DFT results

Task: estimate the LDA on r2SCAN+rVV10 geometries result for a shorted capacitor of wurtzite Zn0.67Mg0.33O (0001) between Ni-ended NiAl(001) electrodes (8 cation planes thick, ordered alloy with zigzag chains of the rarer cation, CsCl-type NiAl strained to fit the film, abrupt single-domain model) (remark: not checked against measurements; a band edge is near the Fermi level in r2SCAN+rVV10, so carriers may spill into the film).
Answer: out-of-plane electric field in the film (negative when opposite to the polarization) 2.1 MV/cm

Q: What does TASK on r2SCAN+rVV10 geometries give for an MFM capacitor at V = 0 (film: Pca21 Hf₀.₅Zr₀.₅O₂ (001), both electrodes: W (110)) (8 cation planes thick, ordered alloy, bcc W strained to fit the film, abrupt single-domain model, polarization counted from cubic fluorite, with W in place of all the outermost cations and 1 O added for each outermost cation at its top interface, polarized toward the top interface) (remark: not checked against measurements)?
A: The out-of-plane electric field in the film (negative when opposite to the polarization) is 0.5 MV/cm.